Crystal & Space group & Case & Functional & Remark & Result & expt. \\
\hline
MoGeBi & Ama2, orthorhombic & - & r2SCAN+rVV10 & - & magnetic moment 0.00 Bohr magnetons per atom & - \\
Zn$_9$Be$_2$Mn$_2$As$_2$Te$_{10}$ & P$\bar{4}$m2, tetragonal & - & r2SCAN+rVV10 & - & bulk modulus K 56 GPa & - \\
Cs$_4$SiI$_3$ & I$\bar{4}$3m, cubic & - & a learned potential, on a structure that the potential relaxed and DFT didn't & - & volume after relaxation with a machine-learning interatomic potential instead of DFT 50.90 Å^3/atom; formation energy from a machine-learning potential on its own relaxed structure without DFT relaxation -1.313 eV per atom; ML-potential decomposition energy (negative if stable, structure relaxed by the potential and not by DFT) 59 meV/atom & - \\
zinc tin arsenide (ZnSnAs$_2$) & R3m, rhombohedral & - & r2SCAN+rVV10 & - & heat of formation -0.21 eV per atom & ZnSnAs2 (I-42d): formation enthalpy -58.6 kJ/mol \\
Ti4Mo2Mn7 & R-3m & - & GGA-PBEsol & - & cell volume per atom 12.8 Å^3/atom & - \\
Ba$_3$Sc$_2$V$_2$P$_2$O$_5$ & I4/mmm, tetragonal & double counting: following, bands: r2scan, kelvin: 600 & r2SCAN+DMFT at 600 K, paramagnetic & - & gap in the paramagnetic DMFT spectral function 0.0 eV; long-time μ$_{loc}$ (DMFT) 1.12 Bohr magnetons; instantaneous local moment (DFT+DMFT) 2.11 Bohr magnetons & - \\
Mo2Fe3Si & P4332 & - & r²SCAN & - & modulus of rigidity 128 GPa; Young modulus 323 GPa & - \\
Ni$_2$MoSe$_5$ & P3m1, trigonal & - & r2SCAN+rVV10 & the magnetic order is undecided & magnetic moment 0.03 Bohr magnetons per atom & - \\